First-principles data

α-Ta(110)/tetragonal copper cadmium germanium selenide (001) by r2SCAN+rVV10 → shortest distance across 2.55 Å, interface dipole 0.389 eV
hexagonal titanium diboride (10-12)/stannite-type Cu₂CdGeTe₄(001) by r2SCAN+rVV10 → shortest distance across 2.07 Å, interface dipole -1.20 eV
tetragonal magnesium fluoride (100)/trigonal germanium dioxide (10-11) by r2SCAN+rVV10 → shortest distance across 1.77 Å
tetragonal zirconium trialuminide (001)/cubic calcium fluoride (111) by r2SCAN+rVV10 → shortest distance across 2.21 Å, interface dipole 1.61 eV
tetragonal NbPd₃(101)/orthorhombic BaAu₂P₄(001) by r2SCAN+rVV10 → shortest distance across 2.30 Å
cubic lanthanum monoselenide (100)/tetragonal Ba₂ZrO₄(001) by r2SCAN+rVV10 → shortest distance across 2.56 Å, interface dipole 2.13 eV
α-Ta(110)/rhombohedral iron borate (10-11) by r2SCAN+rVV10 → shortest distance across 2.10 Å, interface dipole -0.328 eV
tetragonal niobium phosphide (001)/hexagonal ScAl₃C₃(10-10) by r2SCAN+rVV10 → shortest distance across 2.29 Å, interface dipole 0.271 eV
Pm-3m Ti3AlN(100) on Fm-3m MgO(100) by r2SCAN+rVV10 → shortest distance across 2.08 Å, interface dipole 2.03 eV
fcc copper(100)/cubic aluminum arsenide (100) by r2SCAN+rVV10 → shortest distance across 2.38 Å, interface dipole -1.36 eV
cementite-type Cr₃C(010)/hexagonal cadmium selenide (10-10) by r2SCAN+rVV10 → shortest distance across 2.43 Å, interface dipole 0.223 eV
F-43m ZnS(100) on F-43m AlP(100), fit 2 by r2SCAN+rVV10 → shortest distance across 2.31 Å, interface dipole 0.476 eV
hexagonal Ta₄AlC₃(0001)/cubic zinc sulfide (100), lattice match 2 by r2SCAN+rVV10 → shortest distance across 2.42 Å, interface dipole -1.48 eV
α-Al(100)/cubic barium magnesium tungstate (110), lattice match 4 by r2SCAN+rVV10 → shortest distance across 1.94 Å, interface dipole 1.29 eV
hexagonal technetium(0001)/monoclinic lanthanum oxyorthosilicate (010) by r2SCAN+rVV10 → shortest distance across 2.06 Å, interface dipole 1.89 eV
α-Al(111)/orthorhombic AlO₂H(100), lattice match 2 by r2SCAN+rVV10 → shortest distance across 2.03 Å, interface dipole 0.808 eV
CrB-type tantalum monoboride (010)/cubic zinc selenide (110) by r2SCAN+rVV10 → shortest distance across 2.61 Å, interface dipole -0.00247 eV
Fd-3m LiGa(110) on Ama2 Sr2GeSe4(100) by r2SCAN+rVV10 → shortest distance across 2.46 Å, interface dipole 0.826 eV
hexagonal lanthanum(0001)/tetragonal Sr₄As₂O(101) by r2SCAN+rVV10 → shortest distance across 3.06 Å, interface dipole 2.09 eV
hexagonal Yb₃Si₅(10-10)/tetragonal lanthanum oxytelluride (101) by r2SCAN+rVV10 → shortest distance across 2.28 Å, interface dipole 1.51 eV
cubic Mo₃Ga(110)/orthorhombic aluminum tantalate (010) by r2SCAN+rVV10 → shortest distance across 2.04 Å, interface dipole 0.654 eV
B2 SmRh(100)/tetragonal calcium peroxide (001) by r2SCAN+rVV10 → shortest distance across 2.13 Å, interface dipole 0.210 eV
monoclinic aluminum niobate (001)/cubic silicon(100) by r2SCAN+rVV10 → shortest distance across 1.72 Å
P63/mmc Nb2AlC(0001) on Pnma SrTa2O6(100) by r2SCAN+rVV10 → shortest distance across 1.98 Å, interface dipole 1.14 eV
Fm-3m Cu(111) on P-3m1 Pr2O2Se(0001) by r2SCAN+rVV10 → shortest distance across 2.10 Å, interface dipole 1.64 eV
pyrochlore bismuth iridate (110)/cubic barium zirconate (110) by r2SCAN+rVV10 → shortest distance across 2.02 Å, interface dipole 0.0759 eV
L12 trinickel silicide (111)/rhombohedral sodium bismuthate (0001) by r2SCAN+rVV10 → shortest distance across 1.68 Å, interface dipole 1.36 eV
tetragonal molybdenum disilicide (001)/cubic zinc sulfide (110) by r2SCAN+rVV10 → shortest distance across 2.28 Å, interface dipole -0.145 eV
cubic vanadium nitride (100)/hexagonal boron nitride (0001) by r2SCAN+rVV10 → shortest distance across 3.07 Å, interface dipole 0.416 eV
cubic carbon(111)/cubic potassium selenide (111) by r2SCAN+rVV10 → shortest distance across 2.02 Å
I41/amd BaCu2O2(100) on Cmc21 Si2N2O(100) by r2SCAN+rVV10 → shortest distance across 1.92 Å
α-Al(100)/tetragonal AgIn₅Se₈(001), lattice match 2 by r2SCAN+rVV10 → shortest distance across 2.60 Å, interface dipole -0.196 eV